DFT results

orthorhombic Hg5Mg5SrBa (Pmmm, #47); PET-OMat-S (machine-learned potential); bulk modulus B 33 GPa
orthorhombic Ni4Co3Fe (Immm, #71); EAM (force field); bulk modulus B 171 GPa
tetragonal Ag3Ni12Fe (P4/mmm, #123); PET-OMat-S (machine-learned potential); bulk modulus B 170 GPa
tetragonal SnZnNa2S4 (I-42m, #121); PET-MAD-S 1.6 (machine-learned potential); bulk modulus B 41 GPa
rhombohedral USrMg2O6 (R-3, #148); DFT-PBEsol; bulk modulus B 122 GPa
AgCd2AlSe4 (I-42m); DFT (LDA); bulk modulus B 64 GPa
rhombohedral Pb2HgCa4 (R-3m, #166); DFT (r2SCAN); bulk modulus B 34 GPa
rhombohedral WSrF6 (R-3m, #166); DFT (LDA) (remark: doubtful: the cell is unstable against strain in DFT); bulk modulus B 99 GPa